Compound & Symmetry & Method & Remark & Mixing enthalpy with respect to F$\bar{4}$3m TiPtGe and F$\bar{4}$3m TiNiGe [meV per atom] \\
\hline
Ti$_{2}$NiPtGe$_{2}$ & P$\bar{4}$m2 & DFT-LDA & doubtful: it includes the strain energy of another functional's geometry & 21.57 \\
Ti$_{4}$NiPt$_{3}$Ge$_{4}$ & P$\bar{4}$3m & DFT-LDA & doubtful: it includes the strain energy of another functional's geometry & 14.72 \\